DFT results

## LaCuAlGe2 (I-4m2)
DFT-r2SCAN results
unscreened plasma energy of free electrons: 4.66 eV
least unscreened plasma energy over polarisations: 3.82 eV
lowest plasmon: 14.44 eV
sunlight absorbed by an opaque piece: 42 %
daylight through a 10 nm film: 22 %
width of hyperbolic range: 0.00 eV

## TlAg2AuBr6 (P1)
r²SCAN+rVV10 results
electrons per atom (filled shells, Tl 6s): 2.0
band centre from the valence band top (filled shells, Tl 6s): -4.06 eV
electrons per atom (filled shells, Tl 6p): 0.8
electrons per atom (filled shells, Ag 4d): 9.9
band centre from the valence band top (filled shells, Ag 4d): -2.55 eV
electrons per atom (filled shells, Au 5d): 9.2

## RbCuI2Cl6 (P-1)
r²SCAN+rVV10 results
electrons per atom (filled shells, Rb 4p): 6.0
band centre from the valence band top (filled shells, Rb 4p): -9.63 eV
electrons per atom (filled shells, Cu 3d): 9.3
band centre from the valence band top (filled shells, Cu 3d): -2.88 eV
electrons per atom (filled shells, I 5p): 4.7
band centre from the valence band top (filled shells, I 5p): -1.80 eV

## Zr2Ni9Ga (P4/mmm)
DFT-r2SCAN results
colour CIELAB (L*): 82
colour CIELAB (a*): 2
colour CIELAB (b*): 2
colour CIELAB (C*): 3

## Cs2KSb (P63/mmc)
r²SCAN+rVV10 results
energy above hull: 13 meV/atom
cohesive energy: 1.89 eV/atom
density: 3.60 g/cm³
formation energy with spin-orbit coupling: -0.576 eV/atom

## LaTaON2 (P21/c)
DFT-r2SCAN results
field gradient Vzz (La): -12.0 ×10²¹ V/m²
field gradient's asymmetry (La): 0.11
quadrupole coupling size (La): 60.0 MHz
highest NQR line (La): 12.8 MHz
field gradient Vzz (Ta): -17.5 ×10²¹ V/m²
field gradient's asymmetry (Ta): 0.05

## RhPt6Cu (C2/m)
DFT-r2SCAN results
mean Bader basin volume (Rh): 13.4 Å³
mean Bader basin volume (Pt): 15.7 Å³
mean Bader basin volume (Cu): 10.0 Å³

## CrCoIr2 (Pmmn)
DFT-r2SCAN results
site moments (Cr): -2.18 μB
site moments (Co): 2.04 μB
site moments (Ir): 0.49 μB

## K2VBr4Cl2 (C2/m)
r²SCAN+U+rVV10 results
largest spin moment within a sphere: 0.98 μB

## Ni2SnGe (Pbcm)
DFT-r2SCAN results
interband ε2 (0.5 eV): 75
interband ε2 (0.75 eV): 35
interband ε2 (1 eV): 22
interband ε2 (1.25 eV): 18
interband ε2 (1.5 eV): 15
interband ε2 (2 eV): 17

## Li2AgInCl6 (R3)
DFT-HSE06 results
calculated band gap: 3.70 eV

## CaAg4In2Ga (R-3m)
DFT-r2SCAN results
nearest neighbours (Ag–Ga): 2.66 Å
nearest neighbours (Ag–In): 2.74 Å
nearest neighbours (Ca–Ag): 3.21 Å

## Ca4CuGa (I422)
DFT-r2SCAN results
remark: metallic, and in good metals electrons carry most of the heat
bulk over shear modulus: 2.26
longitudinal sound speed: 4.23 km/s
transverse sound speed: 2.23 km/s
mean sound speed: 2.50 km/s
Debye temperature: 240 K
minimum lattice thermal conductivity: 0.50 W/(m K)

## Mg2Au2Al3 (C2/m)
DFT-r2SCAN results
plasma frequency: 6.01 eV
rms Fermi velocity: 9.27 ×10⁵ m/s
resistivity times mean free path: 13.9 ×10⁻¹⁶ Ω m²
lowest plasma frequency: 5.08 eV
highest plasma frequency: 6.46 eV
resistivity times mean free path along best axis: 12.4 ×10⁻¹⁶ Ω m²

## V2AuC (R-3m)
DFT-r2SCAN results
unscreened plasma energy of free electrons: 4.43 eV
least unscreened plasma energy over polarisations: 3.48 eV
lowest plasmon: 11.96 eV
plasmonic quality −ε1/ε2 at 633 nm: 0.09
sunlight absorbed by an opaque piece: 40 %
daylight through a 10 nm film: 19 %

## Rb2AgCoO4 (Amm2)
r²SCAN+U results
field gradient Vzz (Ag): -6.49 ×10²¹ V/m²
field gradient's asymmetry (Ag): 0.31
field gradient Vzz (Co): 14.7 ×10²¹ V/m²
field gradient's asymmetry (Co): 0.07
quadrupole coupling size (Co): 149 MHz
highest NQR line (Co): 31.9 MHz

## Ti5CoSb3 (P63/mcm)
DFT-r2SCAN results
calculated band gap with spin-orbit coupling: 0.00 eV

## Cs4HgP2S8 (P-1)
DFT-HSE06 results
calculated least direct gap: 3.30 eV
calculated band gap with spin-orbit coupling: 3.26 eV
calculated least direct gap with spin-orbit coupling: 3.26 eV

## La3Pd3Au2 (P-62m)
DFT-r2SCAN results
shear modulus: 28.8 GPa
Young's modulus: 77.8 GPa
Poisson ratio: 0.35
density: 9.94 g/cm³
hydrostatic bulk modulus: 87.9 GPa
universal anisotropy index: 0.10

## K6Pd3Br4Cl8 (Amm2)
r²SCAN+rVV10 results
electrons per atom (filled shells, Cl 3p): 5.6
band centre from the valence band top (filled shells, Cl 3p): -2.58 eV

## C4H16Cl4N2O2Pd (P21/c)
r²SCAN+rVV10 results
electron mass (at 6° from the normal to the ab plane): 23 m_e

## C13H11N3O3S (C2)
r²SCAN+rVV10 results
electron effective mass: 3.20 electron masses

## Ca3Pu2ZrN6 (C2/m)
DFT-r2SCAN results
nearest neighbours (Zr–N): 2.28 Å
nearest neighbours (Pu–N): 2.36 Å
nearest neighbours (Ca–N): 2.51 Å

## Y4Au3Ga (Pmm2)
DFT-r2SCAN results
mean Bader charge (Y): 1.71 e
mean Bader charge (Au): -1.81 e
mean Bader charge (Ga): -1.38 e

## TiPt14Cu (P4/mmm)
DFT-r2SCAN results
reflectance (450 nm): 70 %
reflectance (550 nm): 74 %
reflectance (633 nm): 75 %
reflectance (650 nm): 75 %

## Ac2MgGeO6 (P4/mmm)
DFT-r2SCAN results
volume: 12.3 Å³ per atom

## ZrPd5Zn (P4/mmm)
DFT-r2SCAN results
unscreened plasma energy of free electrons: 4.32 eV
least unscreened plasma energy over polarisations: 4.18 eV
lowest plasmon: 9.45 eV
sunlight absorbed by an opaque piece: 47 %
daylight through a 10 nm film: 12 %
width of hyperbolic range: 0.00 eV

## Bi2MgTiO6 (R3)
DFT-r2SCAN results
shear modulus: 43.8 GPa
Young's modulus: 115 GPa
Poisson ratio: 0.31
density: 7.72 g/cm³
hydrostatic bulk modulus: 94.6 GPa
universal anisotropy index: 2.7

## AgPu2F8 (P-1)
r²SCAN+U results
calculated band gap with spin-orbit coupling: 0.00 eV

## ScSnO2F (P4mm)
DFT-r2SCAN results
nearest neighbours (Sc–F): 1.96 Å
nearest neighbours (Sc–O): 2.07 Å
nearest neighbours (Sn–O): 2.30 Å

## GdBi (Fm-3m)
r²SCAN+rVV10 results
plasma frequency: 1.81 eV
rms Fermi velocity: 5.78 ×10⁵ m/s
resistivity times mean free path: 87.8 ×10⁻¹⁶ Ω m²

## Ca2AgIrO6 (P1)
DFT-r2SCAN results
bulk modulus: 98 GPa